First-principles data

[MACE-MPA-0 (machine-learned potential)] ordered Sb0.5P1.5Ga0.5Al0.5 (Imm2, orthorhombic) (remark: without LO-TO splitting): highest zone-center phonon = 402 cm-1
[PBE+D3(BJ)] ordered HfS0.5Se1.5 (P3m1, trigonal), -1.5% (0001) biaxial strain, out-of-plane dimension fixed (remark: without LO-TO splitting): highest zone-center phonon = 310 cm-1
[SevenNet-0 (machine-learned potential)] Ag5CuSn2 (Pm, monoclinic) (remark: without LO-TO splitting): highest zone-center phonon = 147 cm-1
[PET-OMat-S+D3(BJ) (machine-learned potential)] Na2MgSe2 (Ibam, orthorhombic) (remark: without LO-TO splitting): highest zone-center phonon = 367 cm-1